Within PBEsol+U, Mg4BeSe2Te3 in #44 is found to have a CBM effective mass of 0.19 m_0.

Within rSCAN, Al6P2AsSb3 in #156 is found to have a theoretical lowest direct band-gap energy E_dir of 0.629 eV.

Within HSE06 hybrid DFT, Zn3PI3 in #6 is found to have a theoretical lowest direct band-gap energy E_dir of 3.020 eV.

Within PBEsol+D3(BJ), H2InIBr4 in #1 is found to have an E_mix (ref. H2InI5 and H2InBr5, both P1) of 13.85 meV/atom.

AlBN2 in #8 ((010) biaxial strain, ε = -0.5%) was studied in HSE06+BSE, where its binding energy of the first direct exciton equals 0.581 eV and its n at 589 nm including e–h interaction equals 2.295.

Within r²SCAN+rVV10, ordered BiSbS0.5Te2.5 in #160 (remark: without LO-TO splitting) is found to have a highest Γ-point phonon frequency of 208 cm^-1.

Sr2NbSnO6 in #87 was studied in r²SCAN+rVV10, where its theoretical band gap equals 0.0 eV.

SrB2Te4 in Cccm was studied in PET-OMAD-S+D3(BJ) (machine-learned potential), where its minimum optical phonon frequency ω_min at the Γ point (imaginary modes negative) equals 36.16 cm^-1, its isotropic average of the lattice thermal conductivity tensor at 300 K equals 2.605 W/mK and its orientation-averaged phonon thermal conductivity at 300 K for isotopically pure material equals 2.726 W/mK.